Calculated properties

WCrB$_{8}$ (No. 12), +3.6% (001) biaxial strain, out-of-plane dimension fixed; DFT (PBE); density of states within about 0.2 eV of the Fermi energy 0.138 states/eV per atom; E(ε) − E(0) 41.29 meV atom⁻¹; average of the two in-plane principal stresses (tension taken as positive) 21.29 GPa